{"formula": "Pb3Hg2Se3Te2", "sg": "Cm", "xc": "DFT-r2SCAN", "bulk modulus [GPa]": 28}
{"formula": "LaPtI", "sg": "P-3m1", "xc": "rVV10", "bulk modulus [GPa]": 33}
{"formula": "Hg4SSeTe2", "sg": "I-42m", "xc": "Stillinger-Weber (force field)", "bulk modulus [GPa]": 49}
{"formula": "TiRu2CN2", "sg": "P-3m1", "xc": "DFT-PBEsol", "bulk modulus [GPa]": 296}
{"formula": "MoPd4", "sg": "I4/m", "xc": "MEAM (force field)", "bulk modulus [GPa]": 214}
{"formula": "CdHg3Zn2S6", "sg": "P3m1", "xc": "PET-MAD-S 1.6 (machine-learned potential)", "bulk modulus [GPa]": 61}
{"formula": "TiGe3O8", "sg": "C222", "xc": "DFT-r2SCAN", "bulk modulus [GPa]": 197}
{"formula": "CdZn2Se2Te", "sg": "P3m1", "xc": "DFT-PBEsol", "bulk modulus [GPa]": 53}
{"formula": "KTlS", "sg": "P3m1", "xc": "DFT (LDA)", "bulk modulus [GPa]": 24}
{"formula": "CdLaSn", "sg": "P6_3/mmc", "xc": "DFT-HSE06", "bulk modulus [GPa]": 58}
{"formula": "SrLaNi2Sb2", "sg": "P-3m1", "xc": "DFT-HSE06", "bulk modulus [GPa]": 71}
{"formula": "ZrCoNiSi2", "sg": "I-4m2", "xc": "HISS", "bulk modulus [GPa]": 177}
{"formula": "BaAuSn", "sg": "P-6m2", "xc": "DFT-PBEsol", "bulk modulus [GPa]": 42}
{"formula": "SiBiSe3", "sg": "R-3", "xc": "PET-OMat-S+D3(BJ) (machine-learned potential)", "bulk modulus [GPa]": 26}
{"formula": "Co2HfSi2", "sg": "I4/mmm", "case": "2 GPa", "xc": "DFT-PBEsol", "bulk modulus [GPa]": 216}
{"formula": "Cd5MgS4Se2", "sg": "Pmm2", "xc": "DFT-PBEsol", "bulk modulus [GPa]": 57}